DFT results

crystal & space group & system & functional & result \\
\hline
Ti2CuAl3 & Cm & -1.5% biaxial strain in the (010) plane & r²SCAN & lattice constant a 8.904 Å; lattice constant b 3.882 Å; lattice constant c 5.513 Å; density 4.476 g/cm³; mean distance to the nearest neighbour 2.680 Å; shortest distance from Ti to its first shell of neighbours 2.685 Å \\
AlB$_{3}$N$_{4}$ & P$\bar{4}$3m & - & GGA-PBE & lattice constant a 3.840 Å; density 3.386 g/cm³; mean distance to the nearest neighbour 1.646 Å; shortest distance from Al to its first shell of neighbours 1.785 Å; longest distance from Al to its first shell of neighbours 1.785 Å \\